Calculated properties

| compound | space group | case | theory | result |
|---|---|---|---|---|
| zinc difluoride | Pbcn | (110) face | r²SCAN+rVV10 | surface energy 0.8 J/m² |
| GaMnMgCuO4 | I-4 | - | r²SCAN+U | energy above competing phases 133 meV/atom |